Calculated properties

| formula | symmetry | case | method | remark | result |
|---|---|---|---|---|---|
| 4H-SiC | P63mc | Ni on Si's site, 4H polytype, hexagonal (h) Si site, charge -1, 3 unpaired electrons, no free-carrier scattering, 1e20 defects/cm³ | r2SCAN + T-matrix and Boltzmann transport | this method missed its lab check on dopants that give free carriers; leaves out scattering by the defect's spin or reorientation | average mass-only phonon-defect scattering rate at 2 THz 0.093 ns⁻¹; average mass-only phonon-defect scattering rate at 3 THz 0.55 ns⁻¹; average mass-only phonon-defect scattering rate at 4 THz 2.2 ns⁻¹; average mass-only phonon-defect scattering rate at 6 THz 29 ns⁻¹; average mass-only phonon-defect scattering rate at 8 THz 110 ns⁻¹; average mass-only phonon-defect scattering rate at 12 THz 48 ns⁻¹ |
| gaseous IrF4⁻ | - | triplet, anion of: iridium tetrafluoride | r2SCAN-D4//ωB97X-D3(BJ) | the singlet is spin-contaminated, so the true gap is probably about twice this | ΔE_elec(singlet − triplet) 0.36 eV |
| ordinary bond between two Si atoms with extra S close to where SiO2 meets the (001) face of silicon (interface model 3) | - | 1.6 Å into the Si from interface 1 | DFT-HSE06 | one site in one model; shallow levels aren't counted | stable defect charge state q from VBM to CBM of Si 0.00 e |
| ring-opening reaction of cyclo[CCCH2CH2CCCH2CH]* to adsorbed CCH2CH2CCCH2CHC over Ru(0001) | - | - | harmonic transition-state theory on optB88-vdW//rev-vdW-DF2 | the same calculation in rev-vdW-DF2 missed its lab check on barriers | log10 k_fwd (s⁻¹) at 200 °C 8.2; log10 k_fwd (s⁻¹) at 300 °C 9.0; log10 k_fwd (s⁻¹) at 400 °C 9.6; log10 of the reverse rate coefficient in s⁻¹ at 300 °C 0.2 |